We ran HSE on Mg substituting for Na in NaLi2LaBi2 (space group C2/m) (1 in 4) and found that its calculated largest eigenvalue gap in the neighborhood of the Fermi level is 0.227 eV and its calculated energy gap between occupied and unoccupied states is 0.000 eV.
We ran HSEsol on a silicon dopant on an aluminum site (Si(Al)) (4-fold site) in La2Ag4ZnAl3 (space group C222) (1 in 9) and found that its mean density of states in a window of roughly ±0.4 eV centred on E_F is 0.506 states/eV per atom.